DFT results

r²SCAN run on NbPdPt2 (space group Pmmn) finished: plasma frequency = 4.13 eV, rms Fermi velocity = 4.72 ×10⁵ m/s, resistivity times mean free path = 15.0 ×10⁻¹⁶ Ω m², lowest plasma frequency = 2.94 eV, highest plasma frequency = 4.87 eV, resistivity times mean free path along best axis = 11.1 ×10⁻¹⁶ Ω m²
r²SCAN run on La3Zn3Ga8 (space group C2/m) finished: plasma frequency = 4.02 eV, rms Fermi velocity = 6.21 ×10⁵ m/s, resistivity times mean free path = 20.1 ×10⁻¹⁶ Ω m², lowest plasma frequency = 3.19 eV, highest plasma frequency = 4.57 eV, resistivity times mean free path along best axis = 16.0 ×10⁻¹⁶ Ω m²
r²SCAN run on USnN (space group P4/nmm) finished: plasma frequency = 3.87 eV, rms Fermi velocity = 4.99 ×10⁵ m/s, resistivity times mean free path = 20.4 ×10⁻¹⁶ Ω m², lowest plasma frequency = 1.38 eV, highest plasma frequency = 4.63 eV, resistivity times mean free path along best axis = 14.9 ×10⁻¹⁶ Ω m²
r²SCAN run on Rh2CuZn3 (space group #65) finished: plasma frequency = 4.78 eV, rms Fermi velocity = 8.23 ×10⁵ m/s, resistivity times mean free path = 18.6 ×10⁻¹⁶ Ω m², lowest plasma frequency = 4.45 eV, highest plasma frequency = 5.00 eV, resistivity times mean free path along best axis = 16.8 ×10⁻¹⁶ Ω m²
r²SCAN run on CaAl (space group #59) finished: plasma frequency = 2.11 eV, rms Fermi velocity = 3.10 ×10⁵ m/s, resistivity times mean free path = 36.9 ×10⁻¹⁶ Ω m², lowest plasma frequency = 1.65 eV, highest plasma frequency = 2.35 eV, resistivity times mean free path along best axis = 30.8 ×10⁻¹⁶ Ω m²
r²SCAN run on Rh2Ir3Pt2 (space group #65) finished: plasma frequency = 5.86 eV, rms Fermi velocity = 4.10 ×10⁵ m/s, resistivity times mean free path = 6.67 ×10⁻¹⁶ Ω m², lowest plasma frequency = 4.62 eV, highest plasma frequency = 7.30 eV, resistivity times mean free path along best axis = 4.79 ×10⁻¹⁶ Ω m²
r²SCAN+rVV10 run on NiCoTe4 (space group C2/m) finished: plasma frequency = 4.07 eV, rms Fermi velocity = 6.40 ×10⁵ m/s, resistivity times mean free path = 20.9 ×10⁻¹⁶ Ω m², lowest plasma frequency = 3.06 eV, highest plasma frequency = 4.53 eV, resistivity times mean free path along best axis = 16.6 ×10⁻¹⁶ Ω m²
r²SCAN run on YWN2 (space group #62) finished: plasma frequency = 1.82 eV, rms Fermi velocity = 5.22 ×10⁵ m/s, resistivity times mean free path = 79.3 ×10⁻¹⁶ Ω m², lowest plasma frequency = 1.47 eV, highest plasma frequency = 2.20 eV, resistivity times mean free path along best axis = 56.7 ×10⁻¹⁶ Ω m²
r²SCAN run on Ra4Au (space group #221) finished: plasma frequency = 2.25 eV, rms Fermi velocity = 4.85 ×10⁵ m/s, resistivity times mean free path = 51.4 ×10⁻¹⁶ Ω m²
r²SCAN run on Y2Cu2Au (space group #12) finished: plasma frequency = 3.62 eV, rms Fermi velocity = 4.15 ×10⁵ m/s, resistivity times mean free path = 16.9 ×10⁻¹⁶ Ω m², lowest plasma frequency = 2.62 eV, highest plasma frequency = 4.58 eV, resistivity times mean free path along best axis = 10.9 ×10⁻¹⁶ Ω m²
r²SCAN run on Hf2ZrTaN (space group #123) finished: plasma frequency = 4.54 eV, rms Fermi velocity = 5.12 ×10⁵ m/s, resistivity times mean free path = 12.4 ×10⁻¹⁶ Ω m², lowest plasma frequency = 4.43 eV, highest plasma frequency = 4.59 eV, resistivity times mean free path along best axis = 12.2 ×10⁻¹⁶ Ω m²
r²SCAN+U run on CeU2O6 (space group #71) finished: plasma frequency = 0.53 eV, rms Fermi velocity = 0.91 ×10⁵ m/s, resistivity times mean free path = 173 ×10⁻¹⁶ Ω m², lowest plasma frequency = 0.45 eV, highest plasma frequency = 0.64 eV, resistivity times mean free path along best axis = 131 ×10⁻¹⁶ Ω m²
r²SCAN run on IrPt2Al3 (space group P4/mmm) finished: plasma frequency = 5.97 eV, rms Fermi velocity = 7.86 ×10⁵ m/s, resistivity times mean free path = 12.2 ×10⁻¹⁶ Ω m², lowest plasma frequency = 4.88 eV, highest plasma frequency = 7.69 eV, resistivity times mean free path along best axis = 9.37 ×10⁻¹⁶ Ω m²
r²SCAN run on Mn2Ni3As (space group #166) finished: plasma frequency = 4.41 eV, rms Fermi velocity = 5.41 ×10⁵ m/s, resistivity times mean free path = 14.4 ×10⁻¹⁶ Ω m², lowest plasma frequency = 3.42 eV, highest plasma frequency = 5.91 eV, resistivity times mean free path along best axis = 8.45 ×10⁻¹⁶ Ω m²
r²SCAN run on Y3Rh (space group #63) finished: plasma frequency = 2.27 eV, rms Fermi velocity = 2.35 ×10⁵ m/s, resistivity times mean free path = 24.3 ×10⁻¹⁶ Ω m², lowest plasma frequency = 1.82 eV, highest plasma frequency = 2.59 eV, resistivity times mean free path along best axis = 19.7 ×10⁻¹⁶ Ω m²
r²SCAN+rVV10 run on Ag2Te2S (space group #12) finished: plasma frequency = 3.20 eV, rms Fermi velocity = 5.28 ×10⁵ m/s, resistivity times mean free path = 26.5 ×10⁻¹⁶ Ω m², lowest plasma frequency = 2.60 eV, highest plasma frequency = 3.82 eV, resistivity times mean free path along best axis = 20.5 ×10⁻¹⁶ Ω m²